First-principles data

Task: estimate the DFT (PBE) result for monoclinic Cd₂SeSO₈ (Pm, #6) (+2% biaxial strain in the (001) plane) (remark: doubtful).
Answer: hole effective mass m_h* harmonically averaged over directions 2.132 mₑ

Q: What does MACE-MPA-0 (machine-learned potential) give for rhombohedral YInN₂ (R-3m, #166)?
A: The bulk modulus K is 139 GPa.